DFT results

1. magnesium chromate(VI) (MgCrO4) in Cmcm, orthorhombic, uniaxial strain ε = +2% along [001]: PBEsol calculated band gap Eg 2.30 eV
2. ordered Ga0.5Al0.5N in Pmn21, orthorhombic: PBE0@PBE calculated band gap Eg 4.69 eV
3. Hf3Co2Si3 in Cmcm, orthorhombic: PW91 calculated band gap Eg 0.00 eV
4. Zr2WTiSi4 in Pm, monoclinic, uniaxial strain ε = -0.8% along [100]: RPBE calculated band gap Eg 0.00 eV